low-density a-InGaZnO4 (ρ = 4.75 g/cm³), O atom (bonded to 1 In, 1 Ga and 1 Zn; 3.70 Å from the defect) at interstitial H (charge +1; as a hydroxyl; nearest metals Ga at 2.2 Å, Zn at 2.3 Å, Zn at 2.4 Å, In at 3.1 Å and Ga at 3.1 Å)
functional: r2SCAN meta-GGA
remark: not checked against measurements; a learned potential made the glass; includes a lasting rearrangement of the glass; without the cell's charged background, about 0.2 eV higher per unit of positive charge; with the core hole its sign may differ
initial-state O 1s binding-energy shift (relative to its element's mean in the defect-free film): 0.18 eV
initial-state O 1s binding-energy shift (relative to the same atom without the defect): -0.02 eV